First-principles data

cesium silver iodide CsAgI2 (I4/mcm) by r²SCAN+rVV10 -> average volume per atom 38.5 A^3/atom
calcium lanthanum copper germanide CaLaCuGe (F-43m) by r²SCAN -> average volume per atom 24.2 A^3/atom
intermetallic SrPd2Ga3 (Cmcm) by r²SCAN -> average volume per atom 19.2 A^3/atom
vanadium molybdenum oxide VMoO2 (Pc) by r²SCAN+U -> average volume per atom 12.6 A^3/atom
Zr2IrGa3 (P63/mmc) by r²SCAN -> average volume per atom 16.7 A^3/atom
NaCoCO7S (P1) by r²SCAN+U -> average volume per atom 13.4 A^3/atom
lithium lanthanum neptunium oxide LiLaNpO5 (C2/c) by r²SCAN+U -> average volume per atom 14.7 A^3/atom
sodium manganese zirconium selenide Na2MnZr2Se6 (C2/m) by r²SCAN+rVV10 -> average volume per atom 24.3 A^3/atom
intermetallic Sc2Ni3Al9 (C2/c) by r²SCAN -> average volume per atom 14.8 A^3/atom
RaP3 (P21/c) by r²SCAN+rVV10 -> average volume per atom 26.3 A^3/atom
C26H38N4NiO4 (P-1) by r²SCAN+rVV10 -> average volume per atom 8.2 A^3/atom
C14H15BrN2O (P21) by r²SCAN+rVV10 -> average volume per atom 9.8 A^3/atom